First-principles data

alpha-Al₂O₃, zirconium substitutional on aluminum neighboring a hafnium substitutional on aluminum, charge -1, spin 1/2, about C1 symmetry, nucleus: Al with 6 O at 1.82 to 1.99 Å, 3.5 Å from the atom with the most spin
functional: HSE06
remark: the isotropic part lacks core polarization
isotropic ²⁷Al hyperfine coupling a: 23.2 MHz
axial ²⁷Al hyperfine coupling b (A∥ = a + 2b): 0.42 MHz

wurtzite AlN, ruthenium substitutional on aluminum, charge +2, spin 1/2, about Cs symmetry, nucleus: Al with 4 N at 1.86 to 1.96 Å, 3.18 Å from the atom with the most spin, mean of 2 alike
functional: r2SCAN on HSE06 geometries
remark: the isotropic part lacks core polarization
isotropic ²⁷Al hyperfine coupling a: 16.2 MHz
axial ²⁷Al hyperfine coupling b (A∥ = a + 2b): 2.31 MHz

HfSiO4 (I41/amd), Al on Si's site next to Y on Hf's site, charge -1, spin 1/2, about Cs symmetry, nucleus: Al with 4 O at 1.70 to 1.79 Å, part of the defect, 1.79 Å from the atom with the most spin
functional: r2SCAN on HSE06 geometries
remark: the isotropic part lacks core polarization
isotropic ²⁷Al hyperfine coupling a: -24.5 MHz
axial ²⁷Al hyperfine coupling b (A∥ = a + 2b): 1.22 MHz

monoclinic HfO2 (P21/c), Al on Hf's site next to Ta on Hf's site, charge +1, spin 1/2, about C1 symmetry, nucleus: Al with 6 O at 1.84 to 2.10 Å, part of the defect, 2.08 Å from the atom with the most spin
functional: DD-PBE0 on HSE06 geometries
remark: a lower, rearranged state exists; the isotropic part lacks core polarization
isotropic ²⁷Al hyperfine coupling a: -16.3 MHz
axial ²⁷Al hyperfine coupling b (A∥ = a + 2b): 0.85 MHz